First-principles data

We ran r²SCAN on orthorhombic Mn3Al2B2 in Cmmm, orthorhombic and found that its magnetic moment per atom is 1.16 μB/atom.

We ran r²SCAN on the (110) surface of Fe4CoPd2Ni in P4mm (5.6 Å film) and found that its magnetic moment per atom is 1.94 μB/atom.

When the (101) surface plane of tetragonal MnAu4Ag in P4/mmm, tetragonal (12.5 Å thick) is calculated with r²SCAN (remark: not the ground state), the magnetic moment per atom is 0.76 μB/atom.

When Li3NdBi2 in P-3m1 is calculated with PBEsol+SOC, the magnetic moment per atom is 0.54 μB/atom.

We ran v2-sregTM on cubic Co3Pd in Pm-3m, cubic and found that its magnetic moment per atom is 1.42 μB/atom.

When Rb2VCl3F in Immm is calculated with HISS (remark: not the ground state), the magnetic moment per atom is 0.43 μB/atom.

When an ultrathin sheet of rhombohedral MnNiSTe in R3m, rhombohedral (layer count 3) is calculated with r²SCAN+rVV10 (remark: doubtful), the magnetic moment per atom is 0.89 μB/atom.

When the (101) surface of Fe2Co2Pd in I4/mmm (10.9 Å film) is calculated with optB88-vdW, the magnetic moment per atom is 1.83 μB/atom.